Computed values

We ran r²SCAN on the FeNiB2(010) surface (No. 26) (11.8 Å thick) (remark: doubtful: it includes the strain energy of another functional's geometry) and found that its surface energy is 2.94 J/m².